DFT results

Formula  Symmetry  System  Theory  Remark  Result
gaseous CrO3  -  name: chromium trioxide  ωB97M-V//ωB97X-D3(BJ)  spin-contaminated  contribution of oxygen 2p atomic orbitals to the molecular orbital that loses an electron on vertical ionization 99 %; RMS radius of the vertically ionized orbital 1.6 Å
hydroxylated α-Al$_2$O$_3$(0001) (15.3 bridging OH per nm²) with adsorbed PCl$_3$  -  molecularly adsorbed at 0.73 per nm²  r2SCAN+rVV10  at best metastable, as a reacted form is lower in r2SCAN+rVV10  closest H···Cl hydrogen-bonding contact, surface O-H as donor 2.39 Å; largest change in phosphorus-chlorine bond length on adsorption 0.040 Å
wurtzite ZnO  P63mc  Mo on Zn's site  r2SCAN  -  molybdenum Bader net charge at a total defect charge of +4 2.73 e; molybdenum Bader net charge at a total defect charge of +3 2.51 e; molybdenum Bader net charge at a total defect charge of +2 2.15 e
polar orthorhombic (Pca2_1) HfO$_2$, La on 6.25% of cation sites, Al on 6.25% of cation sites, compensating O vacancies on 3.12% of O sites  -  σ = 0, one Hf$_{28}$La$_2$Al$_2$O$_{62}$ SQS supercell, coherent polarization reversal with polar/spacer layer exchange  LDA  not checked against measurements; the polar phase is strongly distorted; includes an atom's hop to another site  polarization switching barrier 26.4 meV per formula unit; end-point energy difference of the switching path (final minus initial) at fixed dopant arrangement 9.4 meV per formula unit; P$_{sp}$ (half the switching charge along c) 44.7 μC cm⁻²
beta-Si3N4  P63/m  vacancy of N, charge 0, spin 1/2, on the N site with 3 Si at a mean 1.73 Å, about Cs symmetry, nucleus: N with 3 Si at 1.73 Å, 1.73 Å from the atom with the most spin  HSE06  -  smallest-magnitude principal value of the ¹⁴N hyperfine tensor 25.3 MHz; ¹⁴N principal hyperfine coupling constant (middle by magnitude) 25.7 MHz; ¹⁴N HFC tensor principal value of greatest magnitude 36.2 MHz; core spin-polarisation contribution to the ¹⁴N Fermi contact term -3.03 MHz
fluorite-type H$_2$La  -  r2SCAN-relaxed structure  LAK + Boltzmann transport with a constant mean free path  the same calculation in r2SCAN missed its lab check  apparent carrier concentration from the magnitude of the mean Hall coefficient at 295 K 48.6 ×10²² cm⁻³; Hall mobility at 295 K divided by the mean free path in nm 0.0738 cm²/Vs
zinc-blende GeSi  -  Be$_{Si}$, ordered structure, -2 charge state, defect concentration 1×10²⁰ cm⁻³, electron-phonon scattering neglected  HSE06 (partly with r2SCAN force constants) + T-matrix and Boltzmann transport  the same calculation in r2SCAN missed its lab check on dopants that give free carriers; the change in the bonds probably reaches beyond the atoms calculated; the real, disordered material conducts heat much less well  300 K lattice thermal conductivity with phonon MFPs boundary-limited to 20 nm 9.66 W/m-K; 300 K lattice thermal conductivity with phonon MFPs boundary-limited to 100 nm 24.8 W/m-K; 300 K lattice thermal conductivity with phonon MFPs boundary-limited to 1000 nm 56.3 W/m-K
(100) 180° domain wall decorated with an oxygen vacancy in tetragonal PbTiO$_3$  -  epitaxially strained to SrTiO$_3$ (a and b fixed), charge state q = +2, defect at fractional coordinates (0, 0.5, 0.5) of the non-polar parent cell, one defect per 65 Å² of wall  PBEsol on r2SCAN+rVV10 geometries  not checked against measurements; uncorrected for its images' field, which can attract the wall  domain-wall binding energy of the defect (positive = bound) 0.280 eV; absolute energy difference between the two domains 0.001 eV
AlN(10-10), with one NH2 on each top Al and one H on each top N, after adsorbing 8.6 HF per nm²  -  0.93 nm² supercell  HSE06//r2SCAN+rVV10  a rebuilt layer, which a real surface needn't reach  vacuum potential energy step change from the unmodified surface, relative to the deep-slab potential -0.18 eV
a-SiCN:H with 39 at.% H (modeled as Si$_{36}$N$_{22}$C$_{28}$H$_{54}$)  -  reaction Si-H + NH3 → Si-NH2 + H2 of one molecule with one Si-H bond, attack at Si bearing 2 H, 1 N and 1 C, leaving H attached to 1 Si, at one 1.5 Å bond selected for a low-energy TS  rev-vdW-DF2 on r2SCAN+rVV10 geometries  the same calculation in r2SCAN+rVV10 missed its lab check on reaction energies; the glass is a bond-switching model  net reaction energy (zero at infinitely separated molecule and glass, byproduct evolved as free gas, exothermic negative) -0.48 eV
atomic nitrogen adsorbed on the Si-terminated (210) surface of TiSi (b < c < a setting)  -  -  rev-vdW-DF2  -  shortest N–Si bond length between adsorbate and surface 1.77 Å; shortest N–Ti bond length between adsorbate and surface 1.91 Å
OH-terminated amorphous InGaZnO$_4$ (6.9 OH/nm²)  -  reaction O-H* + O-W(NtBu)2(NMe2)* → (O)2W(NtBu)2* + HNMe2 (later ligand exchange; following O-H* + W(NtBu)2(NMe2)2 → O-W(NtBu)2(NMe2)* + HNMe2; the grafted W is bonded to one O and one OH of the surface), 1.16 nm² supercell  r2SCAN+rVV10  one patch of a glass that a learned potential made  transition-state interatomic distance of the H–N bond made in the reaction 1.28 Å; R(O-H) in the transition-state geometry, bond broken 1.23 Å; R(W-N) in the transition-state geometry, bond broken 2.13 Å; lower limit of the transition-state imaginary frequency 1198 cm⁻¹